First-principles data

According to r2SCAN meta-GGA, NiAuAl₄ [No. 123] has a CIE 1976 lightness of 72, a CIELAB red-green coordinate a* of 33, a b* of 6 and a C*_ab of 33.
According to r²SCAN+rVV10, MnTiS₄ [No. 10] has an absolute value of the nuclear quadrupole coupling constant of titanium of 8.41 MHz and a highest NQR transition frequency for Ti of 1.78 MHz.
At the HSE06 hybrid DFT level, TlPu2I6 [P-31m] shows a computed smallest direct gap of 0.53 eV.
At the r²SCAN+rVV10 level, CsHgGa₂I₈ [No. 147] shows a magnitude of the spin contribution to the mercury magnetic moment in the presence of SOC of 0.32 μ_B.
According to r2SCAN meta-GGA, Cu₄ZnS₄ [No. 121] has a ⟨ε_2^inter⟩ (800–2500 nm) of 4.1.
At the r2SCAN meta-GGA level, TiVMo₃ [No. 63] shows a bandwidth of hyperbolic dispersion of 0.00 eV and a ⟨ε_2^inter⟩ (800–2500 nm) of 57.
According to r2SCAN meta-GGA, ScMg3Ag2 [Pmc21] has a mean Bader atomic volume of scandium of 13.7 Å³, a mean Bader atomic volume of magnesium of 7.9 Å³ and a mean Bader atomic volume of silver of 41.9 Å³.
At the r2SCAN meta-GGA level, albite (NaAlSi₃O₈) shows a convex hull distance ΔE_hull of 0.0 meV per atom, an atomization energy per atom of 6.20 eV atom⁻¹ and a mass per unit volume of 2.63 g/cm^3. Experiment gives it a density of 2.61 g/cm³ (high albite, from X-ray cell).
At the r²SCAN+U level, Zn₂Cr₃O₈ [No. 2] shows an electron effective mass for density of states calculations of 4.7 m_e, an electron effective density of states (Nc) at room temperature of 2.6e+20 cm^-3, an energy of the next same-spin conduction band above the lowest conduction band of 0.17 eV, an E_CBM(opposite spin) − E_CBM of 1.79 eV, a m_h of 1.9 m_e and a hole DOS effective mass of 2.1 m_e.
At the HSE06 hybrid DFT level, Ni(NH₃)₄(NO₂)₂ [No. 12] shows a largest sphere-integrated Ni moment magnitude of 1.68 μ_B.
At the r2SCAN meta-GGA level, VFe₂Pd₉ [No. 123] shows a single-crystal elastic constant C11 of 250 GPa, a single-crystal elastic constant C12 of 158 GPa, a single-crystal elastic constant C13 of 155 GPa, a single-crystal elastic constant C33 of 249 GPa, a single-crystal elastic constant C44 of 105 GPa and a single-crystal elastic constant C66 of 107 GPa.
At the r2SCAN meta-GGA level, ordered BaRh₂Sb₁.₅As₀.₅ [No. 115] shows a 5p-projected electron count per Sb site in the occupied bands of 3.6, an occupied Sb 5p band centre relative to E_F of -3.45 eV, a 4s-projected electron count per As site in the occupied bands of 1.7, an occupied As 4s band centre relative to E_F of -11.11 eV, a 4p-projected electron count per As site in the occupied bands of 3.7 and an occupied As 4p band centre relative to E_F of -3.40 eV.